Relaxed structures from a DFT study of Au on Si's site in SiC (P63mc); 4H polytype, on the Si site with 4 C at 1.89 to 1.90 Å

They can include metastable forms, forms that only their symmetry keeps from distorting, and reference structures, such as a clean host or a free molecule. Many lattices were held, and may come from another functional. Learned potentials proposed many of the starting structures, and made any amorphous part.

A supercell with the defect (1 Au, 80 C and 79 Si atoms, charge -3), relaxed in r2SCAN:
160
Lattice="-6.1558 10.6622 0 7.6948 -2.6655 -10.0772 -12.3116 -5.3311 0" pbc="T T T"
Si -4.599 2.675 -10.059
Si -1.555 2.676 -10.057
Si -3.077 5.31 -10.058
C -6.157 -5.329 -8.193
C -3.075 -5.331 -8.195
C -7.694 -2.667 -8.191
C -4.615 -2.661 -8.194
C -1.538 -2.664 -8.193
C 1.54 -2.662 -8.186
C 4.615 -2.666 -8.195
C -9.236 0 -8.189
C -6.166 0 -8.199
C -3.074 0.007 -8.201
C 0.002 0.001 -8.185
C 3.072 0.003 -8.199
C -4.642 2.65 -8.153
C -10.776 2.666 -8.192
C -7.7 2.658 -8.198
C 1.543 2.664 -8.184
C -6.149 5.333 -8.201
C -0.001 5.332 -8.188
C -3.076 5.359 -8.15
C -1.512 2.654 -8.149
Si -3.076 -3.553 -7.551
Si 0 -3.557 -7.559
Si -7.694 -0.89 -7.556
Si -4.617 -0.872 -7.569
Si -1.543 -0.885 -7.559
Si 1.535 -0.889 -7.557
Si 4.607 -0.892 -7.567
Si -9.236 1.78 -7.556
Si -3.079 1.784 -7.554
Si 3.079 1.776 -7.556
Si -7.682 4.436 -7.569
Si -4.613 4.44 -7.554
Si -1.543 4.442 -7.552
Si 1.536 4.443 -7.557
Si -0.005 7.11 -7.557
Si -4.616 -6.218 -7.55
Si -6.153 -3.552 -7.549
Si -6.165 1.772 -7.541
Si 0.005 1.774 -7.539
Si -3.08 7.114 -7.54
C -7.718 -6.227 -5.703
C -9.233 -3.555 -5.663
C -6.157 -3.551 -5.671
C -3.076 -3.551 -5.673
C -10.773 -0.888 -5.66
C -7.697 -0.89 -5.663
C -4.618 -0.864 -5.704
C -1.543 -0.886 -5.663
C 1.531 -0.889 -5.662
C -12.315 1.781 -5.662
C -9.237 1.778 -5.663
C -6.167 1.772 -5.653
C -3.075 1.782 -5.657
C -10.773 4.442 -5.671
C -7.676 4.431 -5.704
C -4.614 4.443 -5.658
C -1.534 4.447 -5.654
C -6.158 7.107 -5.664
C 0.008 1.774 -5.645
C -3.082 7.114 -5.648
Si -6.166 -5.335 -5.022
Si -10.766 -2.667 -5.03
Si -7.684 -2.671 -5.03
Si -4.614 -2.652 -5.024
Si -1.549 -2.671 -5.033
Si -12.31 0.007 -5.034
Si -9.23 0.003 -5.034
Si -6.152 -0.002 -5.029
Si -3.086 0.002 -5.033
Si -0.006 -0.004 -5.03
Si 3.078 -0.005 -5.034
Si -13.855 2.675 -5.029
Si -10.774 2.679 -5.03
Si -7.695 2.673 -5.029
Si -4.621 2.663 -5.038
Si -1.537 2.668 -5.034
Si -9.222 5.329 -5.022
Si -6.159 5.325 -5.034
Si -3.078 5.332 -5.035
Si -4.623 7.996 -5.032
C -7.697 -2.668 -3.15
C -4.608 -2.407 -3.247
C -10.773 2.666 -3.15
C -12.548 5.194 -3.246
C -9.005 5.209 -3.247
C -7.692 7.999 -3.151
C -9.281 -5.327 -3.148
C -10.773 -2.663 -3.145
C -12.303 0.003 -3.147
C -9.234 -0.001 -3.147
C -6.177 0.015 -3.144
C -3.057 0.036 -3.146
C -0.016 0.001 -3.144
C -13.868 2.625 -3.144
C -7.688 2.64 -3.143
C -4.617 2.662 -3.148
C -1.528 2.679 -3.145
C -6.112 5.335 -3.146
C -3.068 5.318 -3.146
C -4.621 7.996 -3.146
Si -7.69 -4.463 -2.531
Si -10.789 -4.447 -2.522
Si -12.305 -1.769 -2.519
Si -9.221 -1.782 -2.522
Si -6.129 -1.782 -2.532
Si -3.095 -1.774 -2.533
Si -13.852 0.877 -2.522
Si -10.766 0.903 -2.524
Si -7.689 0.891 -2.523
Si -4.621 0.879 -2.528
Si -1.542 0.902 -2.521
Si -3.08 3.548 -2.523
Si -15.389 3.555 -2.528
Si -12.323 3.57 -2.53
Si -9.221 3.58 -2.532
Si -6.162 3.556 -2.528
Au -10.784 6.214 -2.536
Si -7.699 6.202 -2.532
Si -4.602 6.214 -2.523
Si -6.168 8.879 -2.522
C -10.777 -4.443 -0.625
C -12.309 -1.775 -0.625
C -9.23 -1.777 -0.626
C -6.148 -1.776 -0.625
C -13.85 0.884 -0.624
C -10.769 0.892 -0.626
C -7.693 0.889 -0.621
C -4.618 0.888 -0.626
C -1.539 0.892 -0.623
C -15.392 3.552 -0.63
C -12.316 3.554 -0.625
C -9.227 3.559 -0.625
C -6.156 3.555 -0.627
C -3.078 3.552 -0.625
C -13.852 6.214 -0.626
C -7.691 6.217 -0.623
C -4.612 6.219 -0.622
C -9.235 8.887 -0.626
C -6.157 8.884 -0.623
C -10.771 6.219 -0.357
Si -13.849 -2.665 0.001
Si -10.768 -2.666 -0.001
Si -7.678 -2.672 -0.015
Si -15.388 0 0
Si -12.307 0.004 0
Si -9.231 0.002 -0.004
Si -6.155 -0.01 -0.004
Si -3.081 -0.011 -0.007
Si -0.002 -0.002 -0.002
Si -13.847 2.672 -0.008
Si -10.769 2.684 -0.015
Si -7.702 2.671 -0.004
Si -4.624 2.664 -0.008
Si -15.382 5.331 -0.009
Si -6.164 5.334 -0.004
Si -7.708 7.99 -0.011
Si -4.617 7.997 -0.004
